Pca2_1 HfO2 (011) slab in vacuum (8 cation layers), 3 adsorbed H2O per face in a 37 Å² cell, negative face given 1 H⁺ taken from the positive face, polar direction c by r2SCAN+rVV10 (remark: not checked against measurements) → surface stress along the cell's 5.22 Å edge (positive if tensile) -0.68 N/m, surface stress perpendicular to the cell's 5.22 Å edge (positive if tensile) 1.09 N/m, magnitude of the shear surface stress along the cell's 5.22 Å edge 0.02 N/m